We ran HSE06 on tetragonal Mn2ThSi2 (space group No. 139) (up-up-down magnetic order) and found that its computed energy gap is 0.00 eV.

We ran sX-LDA on orthorhombic IrTaNb2O8 (space group No. 44) and found that its computed energy gap is 0.00 eV.

When Cd2Hg2ZnTe5 (space group I-4m2) is calculated with HSE06, the computed energy gap is 0.93 eV.

When rhombohedral MoAl6O12 (space group No. 148) is calculated with HSE06, the computed energy gap is 3.93 eV.